Computed values

- (10-10) wurtzite CdTe surface in P63mc, t_film = 12.1 Å: r2SCAN+rVV10 electron affinity (EA) 4.0 eV [observed: CdTe (cubic, F-43m): electron affinity = 4.28 eV]
- InN, (11-20) film, about 7 Å thick, with Ga for the outermost In: DFT-PBE electron affinity (EA) 4.7 eV
- wulfenite (PbMoO4) in I41/a, (001)-oriented surface, t_film = 9.2 Å: DFT-PBE electron affinity (EA) 4.4 eV
- PbPTe3, free-standing 2D crystal: DFT-PBEsol electron affinity (EA) 4.1 eV
- (110) zinc-blende BP surface in F-43m, t_film = 9.6 Å: DFT-PBE electron affinity (EA) 5.1 eV
- (100) TaNO surface in C2/m, t_film = 12.4 Å: DFT-PBEsol electron affinity (EA) 4.7 eV
- (11-20) Pb3C2Ge surface in P3m1, t_film = 6.0 Å: DFT-PBE electron affinity (EA) 3.5 eV
- Mo2TeS3 in Cm, free-standing 2D crystal, 1L: PBE+D3(BJ) (remark: doubtful) electron affinity (EA) 3.5 eV
- stishovite (SiO2), (110)-oriented surface, t_film = 14.8 Å: HSE06@PBE electron affinity (EA) 3.4 eV [observed: SiO2 (amorphous): electron affinity = 0.9 eV (300 K, approximate)]
- (11-20) Hg2AsI surface in R3m, t_film = 9.0 Å: DFT-PBE electron affinity (EA) 3.3 eV
- RbC2N3, (100) thin film, ~9 Å thick, outermost N replaced by As: DFT (LDA) electron affinity (EA) 2.4 eV
- HfO2, (100) thin film, ~10 Å thick, outermost O replaced by Se: DFT-PBEsol electron affinity (EA) 4.8 eV
- (010) Ca2PbO4 surface in Pbam, t_film = 14.9 Å: PBE+D3 electron affinity (EA) 3.4 eV
- Al4GeO8 in C2/m, (001) surface, 22.7 Å film: DFT (LDA) electron affinity (EA) 4.7 eV
- (001) GeSiO4 surface in P21/c, t_film = 4.7 Å: DFT-PBE electron affinity (EA) 5.8 eV
- Sn2Si3CGe4 in Cm, (010) surface, 3.9 Å film: HSEsol electron affinity (EA) 4.3 eV
- InGaSSe, free-standing 2D crystal: DFT-PBE (remark: doubtful) electron affinity (EA) 4.7 eV
- (11-20) In3Al2P2As3 surface in R3m, t_film = 8.3 Å: DFT-HSE06 electron affinity (EA) 3.7 eV
- Mo2S3Se in P21/m, sheet, 2 layers: optB88-vdW electron affinity (EA) 4.2 eV
- (11-20) MgSnN2 surface in R3m, t_film = 3.4 Å: r2SCAN+D3(BJ) electron affinity (EA) 4.1 eV
- Pt4Se5STe2, free-standing 2D crystal: DFT-PBE (remark: doubtful) electron affinity (EA) 4.4 eV
- Al2SeS, selenium-site bromine (Br_Se) in a sheet, on 1 of 9 sublattice sites: DFT-HSE06 (remark: doubtful) electron affinity (EA) 3.8 eV
- beta-Sn3N4 in P63/m, (0001) surface, 6.9 Å film: DFT-HSE06 electron affinity (EA) 4.9 eV
- (010) HfSiO4 surface in Cmmm, t_film = 13.1 Å: DFT-PBEsol electron affinity (EA) 5.5 eV